Compound; Space group; Case; Method; Remark; Result
GaSb (F-43m) with Te on 6.25% of the Sb sites (1.1×10²¹ cm⁻³); -; periodic array of neutral dopants, at the undoped r2SCAN+rVV10 lattice, no spin-orbit coupling; LAK on r2SCAN geometries; not checked against measurements; number of free electrons per dopant 1
bilayer of GaSe-type In2SeTe (Se-In-In-Te from the bottom) on GaSe-type In2SeTe (Te-In-In-Se from the bottom) sliding from AbbA BaaB to AbbA CbbC stacking; -; stacking written from the bottom layer up, anion sites capitalized; r2SCAN+rVV10; not checked against measurements; "lattice constant (fixed at the lone layer's) 4.154 Å; magnitude of the electrostatic potential step across a lone GaSe-type In2SeTe layer on this lattice 0.290 V; interlayer binding energy (in AbbA CbbC stacking) 15.07 meV/Å²; sliding barrier (out of AbbA CbbC stacking) 26.72 meV per unit cell; sliding barrier per area (out of AbbA CbbC stacking) 1.788 meV/Å²; sliding barrier (out of AbbA BaaB stacking) 22.74 meV per unit cell"
amorphous SiOCN containing 11 atomic percent hydrogen (modeled as Si₄₀O₄₀N₁₈C₁₀H₁₄); -; reaction Si-O + HCl → Si-Cl + H-O of one molecule with one Si-O bond, one bond chosen as representative, 1.6 Å long, coordination 4 O at the attacked Si and 2 Si at the leaving O, angle at that O 142°; rev-vdW-DF2 on r2SCAN+rVV10 geometries; "not checked against measurements; the glass is a bond-switching model"; energy of the molecule beside the bond before it reacts (relative to the free gas and the empty glass) -0.14 eV
amorphous indium-gallium oxide (1:5 In:Ga); -; O atom (bonded to 2 Ga at 1.78 Å), defect-free, melt-quenched sample 6; r²SCAN; "such values missed their lab check; a learned potential made the glass"; "quadrupole coupling C_Q of ¹⁷O -5.76 MHz; field-gradient asymmetry η 0.60"
amorphous In-Ga-Zn oxide (In:Ga:Zn = 3:2:1); -; "In atom (bonded to 5 O; 3.57 Å from the defect) at interstitial H (charge -1; as a hydroxyl; nearest metals Zn at 2.2 Å, Zn at 2.4 Å, Zn at 2.5 Å, In at 3.0 Å and In at 3.1 Å)"; r²SCAN; "not checked against measurements; a learned potential made the glass; the structure isn't a minimum in HSE06; it may ionize in a larger cell; metals trap two of the electrons, and in HSE06 such forms are almost never as stable as charge +1; without the cell's charged background, about 0.2 eV higher per unit of positive charge; with the core hole its sign may differ"; "initial-state In 1s binding-energy shift (relative to its element's mean in the defect-free film) -0.24 eV; initial-state In 1s binding-energy shift (relative to the same atom without the defect) -0.07 eV"
sapphire (Al₂O₃); -; Au substituting for Al, total magnetization (μB): 0 for q = +2, 1 for q = +1; r²SCAN; "the carrier changes its orbital on the way; such barriers missed their lab check, and real ones can be far lower"; "classical capture barrier from the configuration-coordinate curves (hole capture at charge +1) 0.00 eV; Marcus capture barrier (hole capture at charge +1) 0.00 eV"
surface-hydroxylated m-ZrO₂(001) (7.5 OH_br/nm²); -; "Hf atom (in Cl2HHfO; bonded to O and 2 Cl, and to 3 O of the surface) of the adsorbed product of the step O-HfCl3* + H2O → O-HfCl2(OH)* + HCl (earlier: HfCl4 binds at O-H and loses Cl as HCl), surface concentration Γ = 0.93 nm⁻²"; r2SCAN ΔSCF on r2SCAN+rVV10 geometries; "its lab check passed, but had no case like this; its calibration, in a metal, may not carry over; the product may have lower forms; less sure for a transition metal in a compound"; core-level Hf 4f7/2 binding energy (from the vacuum level of the adsorbate-free surface, calibrated to one measured line) 21.76 eV
N_O defect near the interface between amorphous Al₂O₃ and the amorphous In₃GaZn₂O₈ beneath it; -; 2.4 Å from interface 1 in a-In₃GaZn₂O₈, coordinated by 2 Ga and 1 Zn; HSE06; one site in one model; "net spin moment (charge state +4) 1 μB; length of the N atom's shortest bond, to O (charge state +4) 1.257 Å; intrinsic atomic orbital (IAO) charge of the N atom (charge state +4) 0.12 e; largest Hirshfeld spin of one atom, on N (charge state +4) 0.51 μB"
bare anatase TiO2(101); -; "surface Ti atom (bonded to 5 O, and to O of the adsorbate; 0.7 Å below the adsorbate-free surface's top heavy atom) beside intact adsorbed iPrOH, coverage 0.86 per nm²"; r2SCAN on r2SCAN+rVV10 geometries; -; "Bader charge of Ti (ground state) 2.31 e; Bader charge of Ti (with the core hole, counting its charge) 2.10 e"
the reaction HCOOH* → COOH* + H* on Ru(0001) precovered with 0.6 cymene per nm²; -; 1.59 nm² cell, cymene: p-cymene; RPBE//rev-vdW-DF2; not checked against measurements; reaction energy (each species adsorbed separately) -0.65 eV
amorphous In-Ga-Zn oxide (In:Ga:Zn = 2:1:2); -; 28 In atoms, defect-free, quenched sample 5; r²SCAN; "not checked against measurements; a learned potential made the glass"; "mean initial-state In 1s binding-energy shift (of the 17 bonded to 5 O, relative to the mean of all) 0.10 eV; mean initial-state In 1s binding-energy shift (of the 9 bonded to 6 O, relative to the mean of all) -0.23 eV"
reaction Co(tmeda)Cl2(g) + SiH4(g) → Co(s) + CH3N(CH3)CHCHN(CH3)CH3(g) + SiCl2(g) + 3 H2(g); -; tmeda: tetramethylethylenediamine; ωB97M-V with measured sublimation enthalpies; this method missed its lab check; reaction enthalpy at 298 K 2.22 eV
amorphous gallium-zinc oxide (1:2 Ga:Zn); -; O atom (bonded to 1 Ga and 3 Zn at 1.92 to 2.07 Å), defect-free, melt-quenched sample 6; r²SCAN; "such values missed their lab check; a learned potential made the glass"; "quadrupole coupling C_Q of ¹⁷O -2.15 MHz; field-gradient asymmetry η 0.48"
fluorinated ZnO(101̄0) (wurtzite) with F at 11.9 per nm²; -; "C atom (bonded to H and 2 C; one of 3 alike) of intact adsorbed pyridine, surface concentration Γ = 0.75 nm⁻²"; HSE06 ΔSCF on r2SCAN+rVV10 geometries; "its lab check passed, but had no case like this; the surface is metastable, as it has a lower form; a bond of the surface opens"; core-level C 1s binding energy (from the vacuum level of the adsorbate-free surface, calibrated to one measured line) 291.90 eV
cubic CNb; Fm3̄m; Mn interstitial; PBEsol on r2SCAN geometries; "not checked against measurements; the ideal crystal is unstable in this method"; solution energy (against bulk Mn) 4.84 eV
B diffusion along the Σ11 (113)[1-10] symmetric tilt grain boundary in bcc W; -; -; PBEsol; the same calculation in r2SCAN missed its lab check; "migration barrier of the interstitial B (along [1-10]) 2.33 eV; migration barrier of the interstitial B (along [33-2]) 5.56 eV"
gaseous In(OH)(Me-amd)2; -; name: bis(N,N'-dimethylacetamidinato)(hydroxo)indium; binary-encounter-Bethe (BEB) theory on G0W0 levels//ωB97X-D3(BJ); this method missed its lab check; peak total electron-impact ionization cross section 38.7 Å²
V_O + H near the interface of a-La₂O₃ on a-SiO₂; -; 1.6 angstroms inside the SiO₂ (amorphous) from interface 1; HSE06; "one site in one model; the defect moves or rebonds away from this site; the passivant doesn't stay bonded at the defect; binding against interstitial H probably comes from the glass's unlike sites, not an attraction; an unsure charge correction; its depth differs with its charge; not checked against measurements"; binding energy (positive if bound) relative to interstitial H 3.5 Å into the amorphous SiO2 (Fermi level at mid-gap of amorphous La2O3) 0.88 eV
zinc-blende GeSi; -; W substituting for Si, ordered phase of the alloy, minimum-energy defect configuration at each q; DD-r2SCAN; "the same atoms are lower as another defect; the spin is unsure; not checked against measurements"; "relaxation volume (charge -1, Fermi level at the valence band top) 6.6 Å³; relaxation volume (charge -1, Fermi level at the conduction band bottom) 9.2 Å³; slope of the formation energy with tensile biaxial strain in the (001) plane (charge -1, Fermi level at the valence band top, minimum over orientations) -59 meV/%; slope of the formation energy with tensile biaxial strain in the (001) plane (charge -1, Fermi level at the valence band top, maximum over orientations) -20 meV/%; slope of the formation energy with tensile strain under uniaxial stress along [110] (charge -1, Fermi level at the valence band top, minimum over orientations) -28 meV/%; slope of the formation energy with tensile strain under uniaxial stress along [110] (charge -1, Fermi level at the valence band top, maximum over orientations) -10 meV/%"
reaction MoH2Cp2* → MoHCp2* + H* on Mo(321) precovered with 6.6 CO per nm²; -; supercell area of 1.67 nm²; rev-vdW-DF2; -; "Mo-H distance in the transition state (breaking bond) 3.09 Å; magnitude of the transition state's imaginary frequency (rigid slab) 572 cm-1; net Bader charge on the adsorbate in the transition state -1.13 e; zero-point correction to the forward barrier -0.03 eV"
hexagonal Si₂Ta; P6₂22; Sn substituting for Si, chemical potentials bounded by the elemental phases or spontaneous vacancy formation, competing compounds not considered; r²SCAN; not checked against measurements; "solution energy (Ta-rich, Sn from bulk Sn) 1.03 eV; solution energy (Si-rich, Sn from bulk Sn) 1.72 eV"
isolated W(CO)₅(thf) complex splitting into W(CO)₅ and THF; -; thf: tetrahydrofuran; r2SCAN-D4//ωB97X-D3(BJ); not checked against measurements; bond dissociation energy at 0 K 1.32 eV
the aqueous oxidation of the Cd-Se bond of Cd(OH)(H2O)2-SeH (a cluster model of CdSe) by Br2; -; 3 further explicit waters, etchant at 1 mol/L, multistep oxidation; LC-ωPBE-D3(BJ)/SMD//B3LYP-D4; "this method missed its lab check; a structure keeps a stray imaginary mode; includes the metal's uptake of water; the metal may hold too few waters"; Gibbs energy of the first intermediate relative to the separated reactants (with the bond whole and no new group other than water on the metal, 25 °C) -49.9 kJ/mol
amorphous In-Ga oxide (In:Ga = 3:1); -; "O atom (neighbours Ga at 1.91 Å (which has 4 O), Ga at 2.06 Å (5 O), In at 2.24 Å (6 O), In at 2.30 Å (5 O); 2.44 Å from the defect) at an O vacancy (charge 0; the missing O was bonded to 2 In and 1 Ga; nearest metals In at 1.9 Å, In at 2.1 Å, Ga at 2.1 Å, In at 3.4 Å and In at 3.5 Å)"; LAK on r2SCAN geometries; "such values missed their lab check; a learned potential made the glass; it may ionize in a larger cell"; "quadrupole coupling C_Q of ¹⁷O -1.66 MHz; field-gradient asymmetry η 0.12"
rhombohedral perovskite AlLaO₃; -; La-site vacancy, total magnetization (μB): 1 for q = -2, 0 for q = -3; r²SCAN; "depends on the cell's size; this method missed its lab check"; "transition level above valence band (-2/-3) 0.28 eV; transition level below conduction band (-2/-3) 4.11 eV"
otherwise Cl-covered Si(001)-2×1; -; reaction Si2Cl6(g) → Si2Cl5* + Cl* (dissociative adsorption) at the two atoms of one dimer (bare Si and bare Si), 2.36 nm² cell; RPBE//r2SCAN+rVV10; not checked against measurements; "adsorption energy before reaction (negative if bound) 0.46 eV; reaction energy (from the separated reactants to the product) -0.16 eV"
aqueous cleavage of the Si-H bond in SiH(NH₂)₂-H (cluster model of H-rich nitride or polysilazane) by OH⁻; -; 1 M etchant, 3 more waters treated explicitly, associative channel; LC-ωPBE-D3(BJ)/SMD//B3LYP-D4; this method missed its lab check; "Gibbs energy barrier at 25 °C (largest rise from the reactants or any minimum reached first) 62.2 kJ/mol; log10 of the Eyring rate per bond in s⁻¹ (25 °C, 1 mol/L of etchant) 1.9"
gas-phase oxidative addition RhCp + H2S → RhHCp(SH); -; -; ωB97X-D3(BJ); -; "Hirshfeld charge on the Rh in the first reactant 0.23 e; S-H distance (reacting bond in the second reactant) 1.34 Å; S-H Mayer bond order (reacting bond in the second reactant) 0.99; Hirshfeld charge on the S in the second reactant -0.13 e"
polar orthorhombic (Pca21) HfO2 with Al on 3.12% of the cation sites and P on 3.12% of the cation sites; -; stress-free, one quasi-random Hf30AlPO64 cell, single domain, axis 1 the long one and 3 along the polarization as counted from fluorite; HSE06; "not checked against measurements; a more distorted form of the stress-free polar phase is lower"; "piezoelectric constant e33 -1.59 C/m²; piezoelectric constant e31 -2.82 C/m²; piezoelectric constant e32 -1.82 C/m²; piezoelectric constant e15 -0.43 C/m²; piezoelectric constant e24 0.59 C/m²"
β-Si3N4(0001) with 6.0 NH2 and 6.0 NH per nm²; -; "reaction N-H* + Ni(iPr-amd)2 → N-Ni(iPr-amd)* + HiPr-amd (first ligand exchange; iPr-amd = N,N'-diisopropylacetamidinato), 1.50 nm² cell"; transition-state theory on rev-vdW-DF2//r2SCAN+rVV10; "r2SCAN+rVV10 missed its lab check on barriers; a higher saddle may lie on the way; a spin crossing wasn't calculated; the products lie above the transition state"; "log10 of the rate constant of crossing the barrier in s⁻¹ (from the adsorbed state, 100 °C) -4.7; log10 of the rate constant of crossing the barrier in s⁻¹ (from the adsorbed state, 200 °C) -0.9; log10 of the rate constant of crossing the barrier in s⁻¹ (from the adsorbed state, 300 °C) 1.5; log10 of the rate constant of crossing the barrier in s⁻¹ (from the adsorbed state, 400 °C) 3.3"
Ti substituting for Rh at the coincidence interface of RhAl(110) with O-terminated α-quartz SiO2(0001); -; one solute atom per 1.25 nm², matched at 10:6 surface cells, rotated by 0°, SiO2 strained by 0.9% and -1.1%; PBEsol; "not checked against measurements; an idealized interface, with no sites tried inside the SiO2; the partner has distorted"; segregation energy from a substitutional site in bulk RhAl (negative if bound) (most stable site) -4.90 eV
α-PdCl₂(110); -; reaction Pd* + 2 Cl* + 2 PMe3(g) → Pd vacancy + PdCl2(PMe3)2(g) at a top Pd atom (originally bonded to 4 Cl), 1.55 nm² supercell; RPBE//r2SCAN+rVV10; not checked against measurements; overall reaction energy per atom removed -1.50 eV